When substitutional Zr at the Ru site 4.2 Å below the Al/Ru-terminated RuAl(110) surface is calculated with r²SCAN+rVV10 on rescaled rev-vdW-DF2 geometries (remark: the same calculation in rev-vdW-DF2 missed its lab check on pure metals; the slab may have a lower magnetic state), the substitution energy (Zr taken from solid Zr, Ru returned to solid Ru) is 0.33 eV.
When the TiN(100) surface with one N atom 2.1 Å below it replaced by Al is calculated with RPBE on rescaled rev-vdW-DF2 geometries (remark: the same calculation in rev-vdW-DF2 missed its lab check on pure metals; metastable, as a structure with a displaced host atom lies over 1 eV lower), the substitution energy (Al taken from solid Al, N returned to gaseous NH3 minus 3/2 H2) is 6.90 eV.